Calculated properties

| formula | symmetry | theory | result |
|---|---|---|---|
| ClFeLiO₄W | P2₁/m | r²SCAN+U | valence-band separation Ev1 − Ev2 within the VBM spin channel 0.00 eV |
| TiWO4 | Cmmm | r²SCAN+U | valence-band separation Ev1 − Ev2 within the VBM spin channel 0.00 eV |
| PaSe₆Tl₃V₂ | C2/m | r²SCAN+rVV10 | valence-band separation Ev1 − Ev2 within the VBM spin channel 0.00 eV |
| Er₃GaNiS₇ | P6₃ | r²SCAN | valence-band separation Ev1 − Ev2 within the VBM spin channel 0.00 eV |
| CsF₆FeSb | P1 | r²SCAN+U | valence-band separation Ev1 − Ev2 within the VBM spin channel 1.47 eV; energy separation between the spin-up and spin-down valence-band maxima 1.31 eV |
| C₁₆H₂₀Cu₂MgN₂O₂₂ | P-1 | r²SCAN+rVV10 | valence-band separation Ev1 − Ev2 within the VBM spin channel 0.04 eV |
| Cl₆TcTl₂ | P-3m1 | r²SCAN+rVV10 | valence-band separation Ev1 − Ev2 within the VBM spin channel 0.02 eV |
| ponomarevite (Cl₁₀Cu₄K₄O) | - | r²SCAN | valence-band separation Ev1 − Ev2 within the VBM spin channel 0.00 eV |